When the fourth transition state in the aqueous cleavage of the Si-O bond of Si(OSiH3)(OH)2-OSiH3 (a cluster model of SiO2) by water (3 further explicit waters, in pure water, associative path; at this point: Si-O breaks) is calculated with B3LYP-D4/C-PCM, the Si–O_LG distance (LG: leaving group) is 2.278 Å and the magnitude of the imaginary vibrational frequency is 142 1/cm. We ran harmonic transition-state theory on optB88-vdW//rev-vdW-DF2 on the reaction Ta((CH3)3CN)(N(CH3)2)2(NH2)* → Ta((CH3)3CN)(HN(CH3)2)(N(CH3)2)(NH)* on N-terminated ε-TaN(10-11) (remark: the same calculation in rev-vdW-DF2 missed its lab check on barriers) and found that its log10 k_fwd (s⁻¹) at 200 °C is 6.7, its log10 k_fwd (s⁻¹) at 300 °C is 8.0, its log10 k_fwd (s⁻¹) at 400 °C is 8.9 and its log10(k_rev/s⁻¹) at 300 °C is 2.8. When substitutional Zn in diamond (C) (net charge -2 e) is calculated with PBEsol (partly with r2SCAN force constants) + T-matrix (remark: not checked against measurements; from a small supercell, whose images affect the defect strongly), the phonon-scattering resonance frequency f_res is 7.9 THz. When the band of the scissor of CH2 bonded to C and N (mixed with the antisymmetric deformation of CH3 bonded to N; 2 modes per cell) at the reacting site after the step N-H* + Hf(NEtMe)4 → N-Hf(NEtMe)3* + HNEtMe on (0001)-oriented β-Si3N4 with 6.0 NH2 and 6.0 NH surface species per nm² (slab model with a cell area of 1.5 nm²) is calculated with r2SCAN+rVV10 (remark: the product may have lower forms), the relative contribution of the named vibration to the band is 49 %. We ran LAK on r2SCAN geometries on the 96 O atoms in amorphous In-Ga-Zn oxide (In:Ga:Zn = 4:2:3) (defect-free, quenched sample 1) (remark: such values missed their lab check; a learned potential made the glass) and found that its ¹⁷O C_Q magnitude averaged over all sites is 3.13 MHz, its mean abs(C_Q) of ¹⁷O (37 sites, O–metal CN = 3) is 4.36 MHz and its mean abs(C_Q) of ¹⁷O (59 sites, O–metal CN = 4) is 2.35 MHz. When Sn on Rh's site at the 1/2⟨110⟩ 60° dislocation in Rh (Fm-3m) (Burgers vector 1/2⟨110⟩, line along ⟨110⟩, glide plane (111), one defect per 8.0 Å of line) is calculated with RPBE on PBEsol geometries (remark: the same calculation in r2SCAN missed its lab check in other metals), the segregation energy to the dislocation, sign chosen so that positive means attraction is 0.57 eV. When gaseous ZrH3⁺ (singlet, cation of: zirconium trihydride) is calculated with ωB97X-D3(BJ), the net atomic charge of zirconium in the Hirshfeld scheme is 1.29 e and the Hirshfeld charge on each H atom is -0.10 e. When the gas-phase reaction Al(iPr-amd)Cl2 → AlHCl2 + CH3CH(CH3)NC(CH3)NC(CH3)CH3 (iPr-amd: N,N'-diisopropylacetamidinate) is calculated with transition-state theory on ωB97M(2)//PBE0-D3(BJ) with Lindemann falloff (remark: the same calculation in ωB97M-V missed its lab check on main-group rates; the saddle lies below the separated products; a bond opens before this saddle, over an unknown barrier), the upper bound on the rate constant as log10(k/s⁻¹), 300 °C, 100 Pa N2 is -8.1. We ran r²SCAN on Nb5Ga13 (Cmmm, No. 65) (r2SCAN-relaxed structure, c < a < b) and found that its v_F (Fermi-surface average) is 4.60 ×10⁵ m/s. We ran r²SCAN on H on C's site in B4C (Cm) (on the 2a site with 4 B neighbours at a mean 1.56 Å) and found that its number of unpaired electrons (q = +1) is 0.0, its number of unpaired electrons (q = 0) is 1, its number of unpaired electrons (q = -1) is 0.0 and its local magnetic moment on the H atom in charge state 0, within its PAW sphere is 0.00 μB. When a surface Al atom (bonded to 12 Al; 2.3 Å below the surface's top heavy atom; one of 16 alike) of pristine Al(111) is calculated with PBEsol ΔSCF on r2SCAN+rVV10 geometries (remark: its lab check passed, but had no case like this), the Al 2p3/2 BE (vs. E_F, one-point calibration to experiment) is 72.63 eV and the Al 2p3/2 relative binding energy (substrate line set to zero) is -0.01 eV. When a surface O atom (bonded to 4 La; 2.4 Å below the surface's top heavy atom; one of 5 alike) of hydroxylated hexagonal La2O3(0001), with 10.0 OH per nm² is calculated with HSE06 ΔSCF on r2SCAN+rVV10 geometries (remark: its lab check passed, but had no case like this; one of several forms of this termination; the surface is metastable, as it has a lower form; a little less sure, as it converged slowly), the O 1s BE (vs. E_vac, one-point calibration to experiment) is 532.10 eV. We ran RPBE//rev-vdW-DF2 on CH-covered Ir(111) (periodic surface cell of 1.03 square nanometres) and found that its integral formation energy per adsorbate at 13.6 nm⁻², CH4(g)/H2(g) references is 1.50 eV and its integral formation energy per adsorbate at 15.5 nm⁻², CH4(g)/H2(g) references is 1.66 eV. We ran LAK + Boltzmann transport with a constant mean free path on YNiGa4 (Cmcm) (r2SCAN structure, axes a < c < b) (remark: not checked against measurements) and found that its transverse ordinary magnetoresistance Δρ/ρ_0 (three-axis mean, B × mean free path = 100 T·nm) is 2.5 %, its transverse ordinary magnetoresistance Δρ/ρ_0 (three-axis mean, B × mean free path = 1000 T·nm) is 50 %, its orbital Δρ/ρ (B ∥ I, three-axis average, Bℓ = 100 T nm) is 1.3 % and its orbital Δρ/ρ (B ∥ I, three-axis average, Bℓ = 1000 T nm) is 20 %. When orthorhombic Pca2₁ ZrO2 ((101) film, equibiaxial strain +1%, single domain, long axis labelled 1, polarization axis labelled 3 with its sense taken from the fluorite parent) is calculated with r2SCAN+rVV10, the clamped-ion e33 is 0.66 C/m2, the internal-strain contribution to the piezoelectric constant e33 is -2.26 C/m2 and the clamped-ion C33 is 418 GPa. When an extra Cu atom in organosilicate glass (SiCOH) with CH2 as a quarter of its bridges (charge +2, Fermi level at mid-gap, mean over cells' lowest sites) is calculated with HSE06 on r2SCAN geometries (remark: not checked against measurements; the glass is a bond-switching model; an electronic state is unsure; this method may prefer other sites), the formation energy with μ_Cu set to the energy of an isolated Cu atom is 2.47 eV. When an O atom (bonded to 4 In; to 4 In and 1 Zn without the defect; 2.88 Å from the defect) at interstitial H (charge +1; as a hydroxyl; nearest metals Zn at 2.6 Å, Ga at 2.6 Å, Zn at 2.7 Å, In at 2.8 Å and In at 3.2 Å) in melt-quenched amorphous InGaZnO4 (quench rate 3 K/ps) is calculated with r²SCAN (remark: not checked against measurements; a learned potential made the glass; includes a lasting rearrangement of the glass; without the cell's charged background, about 0.2 eV higher per unit of positive charge; with the core hole its sign may differ), the initial-state oxygen 1s core-electron binding energy minus its mean value in the film without defects is -0.38 eV and the initial-state O 1s core-level binding energy shift relative to the same atom in the defect-free structure is -0.41 eV. We ran a collision-limit estimate on r2SCAN-D4//PBE0-D3(BJ) with Lindemann falloff on the gas-phase reaction CH2C(OH)CHCO → CH2C(O)CHCO + H (remark: not checked against measurements) and found that its upper bound on the rate constant as log10(k/s⁻¹), 300 °C, 100 Pa N2 is -11.9. When an N atom (bonded to 3 Si, and to Si of the surface) of intact adsorbed trisilylamine on clean Si(100)-p(2×2) surface with asymmetric dimers (surface concentration Γ = 0.85 nm⁻²) is calculated with r2SCAN ΔSCF on r2SCAN+rVV10 geometries (remark: not checked against measurements; at best metastable, as a reacted form is lower), the XPS chemical shift of N 1s vs. N bonded to 3 Si in SiH3(NSi2H6)(g) is 0.33 eV, the initial-state contribution to the N 1s core-level shift relative to N bonded to 3 Si in gas-phase SiH3(NSi2H6) is 2.58 eV and the N 1s final-state shift (screening part only) vs. N bonded to 3 Si in SiH3(NSi2H6)(g) is -2.25 eV. We ran r2SCAN with semicore states on amorphous 2:1:2 indium-gallium-zinc oxide (pristine) (remark: such values missed their lab check, which had only other elements; a learned potential made the glass) and found that its mean absolute ¹¹⁵In quadrupolar coupling constant C_Q averaged over 4 quenched samples is 217 MHz, its mean absolute C_Q(¹¹⁵In), min. of 4 quenched samples is 209 MHz, its largest site-averaged ¹¹⁵In C_Q magnitude among 4 quenched models is 226 MHz and its scatter (1σ) of the mean size of the quadrupole coupling C_Q of ¹¹⁵In (over 4 quenched samples) is 8 MHz. When the cyclo[C(O)CH2CHCHCHCHCH2CH] surface species on copper (111) is calculated with r2SCAN+rVV10//rev-vdW-DF2 (remark: the same calculation in rev-vdW-DF2 missed its lab check), the formation energy E_f with respect to gaseous H2O, CH4 and H2 is 9.67 eV. We ran HSE on polar o-phase ZrO2 with Si on 6.25% of cation sites, the dopants occupying neighbouring cation planes one after another, perpendicular to the Pca2_1 c axis (fully relaxed Zr30Si2O64 supercell) (remark: not checked against measurements) and found that its calculated energy gap (counting any defect levels) is 5.35 eV. When the gas-phase dissociation VOCl → VO + Cl is calculated with CCSD(T)//ωB97X-D3(BJ) (remark: not checked against measurements; some of this molecule's thresholds have a large triples correction), the BDE(0 K) is 4.45 eV. We ran r2SCAN+rVV10 on one Kr atom in amorphous SiBCN with 8% H (modelled as Si28B24N54C8H10) (at one cell's bottleneck, in a ring of 3 Si, 4 B, 1 C and 6 N atoms, centred 1.44 Å from the nearest atom of the undisturbed glass, closest contact Kr to H 2.46 Å) (remark: not checked against measurements; the glass is a bond-switching model; bonds of the glass change) and found that its gas permeation barrier, taken as the maximum insertion energy along the easiest path through the glass with respect to the free gas is 3.37 eV, its percolation barrier for diffusion through the glass, measured from the deepest site is 3.81 eV and its ΔZPE (permeation barrier) is 0.02 eV.